According to r2SCAN, Ba4Cu3Te3 (P-3m1, no. 164) has a formation energy per atom of -1.21 eV/atom.